Computed values

ωB97M(2)//PBE0-D3(BJ) run on gas-phase reaction Si2H6 + HF → SiH3F + SiH4 (remark: not checked against measurements) finished: enthalpy change of the reaction at 298 K = -129.0 kJ mol⁻¹
r2SCAN+rVV10 run on organosilicate glass (SiCOH) with one methyl group to each Si (modelled as Si22C22O33H66), reaction Si-O + HCl → Si-Cl + H-O of one molecule with one Si-O bond, at one 1.61 Å bond picked as typical, with the attacked Si bonded to 3 O and 1 C, and the leaving O to 2 Si at an angle of 149° to the bond, with the molecule beside it, before it reacts (remark: the glass is a bond-switching model) finished: Si–O distance for the scissile bond (attacked to departing atom) = 1.60 Å, r(Si_attacked–Cl_molecule) = 4.20 Å, r(Cl_mol···H_transferred) = 1.31 Å, O(leaving)–H(transferred) distance = 3.57 Å
ωB97M-V/SMD//B3LYP-D4 run on solution-phase reaction H2O + Ge(GeH3)3(OGeH3) → GeH3(OH) + Ge(OH)(GeH3)3 (solvent: water), undissociated molecules at 1 mol/L in pure water, no explicit solvent (remark: checked against only a few measurements) finished: reaction Gibbs energy ΔrG at 25 °C = -5.0 kJ mol⁻¹, electronic reaction energy ΔE = 12.6 kJ mol⁻¹
HSE06 run on zinc-blende GeSi (F-43m), Au on Ge's site finished: Au–Si nearest-neighbour bond length for charge +1 = 2.38 Å, off-center displacement of Au (charge state +1) = 0.17 Å, Au–Si nearest-neighbour bond length for charge 0 = 2.37 Å, off-center displacement of Au (charge state 0) = 0.14 Å, Au–Si nearest-neighbour bond length for charge -1 = 2.36 Å, off-center displacement of Au (charge state -1) = 0.09 Å
PBE0-D3(BJ)//ωB97X-D3(BJ) run on gas-phase dissociative ionization e⁻ + AlH2(NMe2) → AlH2⁺ + NMe2 + 2 e⁻ (remark: not checked against measurements) finished: thermochemical threshold at 0 K = 11.06 eV
PBEsol ΔSCF on r2SCAN+rVV10 geometries run on (111) face of TiN with a full O adlayer, one-third H-capped, occupying the positions of the missing next N layer, F atom (bonded to Mo; F-Mo 1.85 Å; one of 2 alike) of intact adsorbed MoF6, coverage 1.08 per nm² (remark: not checked against measurements; an idealized termination; may be in another magnetic state; a bond of the surface opens; a charge-transfer final state, so the main line may lie higher) finished: F 1s BE shift (after adding the work function of the surface without adsorbates, reference: F attached to Mo in MoF6 vapor) = -5.83 eV
optB88-vdW//rev-vdW-DF2 run on Ni(cyclo[CCHCHCHCH])Cp adsorbed on Al/Ni-terminated NiAl(110) (remark: the same calculation in rev-vdW-DF2 missed its lab check) finished: formation energy w.r.t. Ni(s) + CH4(g) + H2(g) = 11.11 eV
scalar-relativistic r2SCAN run on isolated system of one neutral beryllium atom and one neutral silver atom, lowest electronic state found, spin-unrestricted finished: Nα − Nβ at R = 0.4 Å = 1, Nα − Nβ at R = 0.45 Å = 1, Nα − Nβ at R = 0.5 Å = 1, Nα − Nβ at R = 0.6 Å = 1, Nα − Nβ at R = 0.7 Å = 1, Nα − Nβ at R = 0.8 Å = 1
r2SCAN run on monoclinic ZrO2 (P21/c), Rh on Zr's site finished: Rh–O nearest-neighbour bond length for charge +4 = 1.87 Å, off-center displacement of Rh (charge state +4) = 0.45 Å, Rh–O nearest-neighbour bond length for charge +2 = 1.86 Å, off-center displacement of Rh (charge state +2) = 0.28 Å, Rh–O nearest-neighbour bond length for charge -3 = 1.99 Å, off-center displacement of Rh (charge state -3) = 0.89 Å
RPBE//rev-vdW-DF2 run on reaction Ru(acac)2(CO)2* → Ru(CH3C(O)CC(CH3)O)(acac)(CO)2* + H* on Ru/Si-terminated CsCl-type RuSi(110), acac: acetylacetonate (remark: this method puts whole depositions too far uphill) finished: ΔE_rxn (species adsorbed separately) = 0.05 eV
detailed balance with unit sticking on RPBE//rev-vdW-DF2 run on HCHO on the Si/Ti-terminated C54 TiSi2(131) surface (a < b < c setting) (remark: the same calculation in rev-vdW-DF2 missed its lab check on binding energies) finished: log10 k_des (s⁻¹) at 200 °C = 0.5, log10 k_des (s⁻¹) at 300 °C = 3.4, log10 k_des (s⁻¹) at 400 °C = 5.4
RPBE ΔSCF on r2SCAN+rVV10 geometries run on bare Co(0001), C atom (in CO; bonded to O, and to 3 Co of the surface) of reacted Mo(CO)6 (split into C5MoO5 (on Co) and CO (on Co)), coverage 1.19 per nm² (remark: its lab check passed, but had no case like this; other products may be lower) finished: C 1s core-electron binding energy (CEBE) from EF on a scale anchored to one measured line = 285.12 eV